DFT results

rev-vdW-DF2 gives ZrSn2S2Se4 [Cm] (at 4 GPa) a volume of 22.8 Å3/atom.